First-principles data

formula; symmetry; system; method; remark; result
intermetallic La12Pd25PtZn8; No. 221; -; TM; -; N(E) within ~0.4 eV of EF 0.398 states/eV per atom
HfW2MoSi7As; No. 38; middle pair; WC; -; N(E) within ~0.4 eV of EF 0.276 states/eV per atom
intermetallic ScHfPt6; No. 123; neutral Hf antisite on the Sc site, 32-atom cell; HSE06; -; N(E) within ~0.4 eV of EF 0.308 states/eV per atom
ZrPd2Si2 (zirconium palladium silicide); No. 139; As-on-Si substitution, 1 in 10; r2SCAN+rVV10; -; N(E) within ~0.4 eV of EF 0.459 states/eV per atom
CaCu2O3 (calcium copper oxide); No. 59; Sb-on-Ca substitution, 1 in 8; r2SCAN+SOC; -; N(E) within ~0.4 eV of EF 0.298 states/eV per atom
Pt2NiCu5; Pbam; -; r2SCAN+rVV10; -; N(E) within ~0.4 eV of EF 0.691 states/eV per atom
SrPt4Ge12 (strontium platinum germanide); No. 204; Si-on-Ge substitution, 1 in 24; r2SCAN; -; N(E) within ~0.4 eV of EF 0.474 states/eV per atom
intermetallic ZrAg5; No. 123; Cu-on-Ag substitution (site 3 of 3), 1 in 20; PBEsol; -; N(E) within ~0.4 eV of EF 0.481 states/eV per atom
TiAl3-type Pd3In; -; Au-on-In substitution, 1 in 8; r2SCAN-L; -; N(E) within ~0.4 eV of EF 0.694 states/eV per atom
LaCoAs2 (lanthanum cobalt arsenide); No. 139; neutral Co monovacancy, 32-atom cell; r2SCAN; doubtful: the cells may differ in a second way, such as a distortion that only some of them made, so their differences needn't come from the stated change; N(E) within ~0.4 eV of EF 0.558 states/eV per atom
intermetallic Sc3RhAu2; No. 123; neutral Rh monovacancy, 24-atom cell; r2SCAN; -; N(E) within ~0.4 eV of EF 0.701 states/eV per atom
Mo2WVSe5Te3; No. 6; -; r2SCAN+D3(BJ); -; "N(E) within ~0.4 eV of EF 0.389 states/eV per atom; formation energy referenced to the Pm phases of Mo3VSe5Te3 and W3VSe5Te3 -3.591 meV per atom"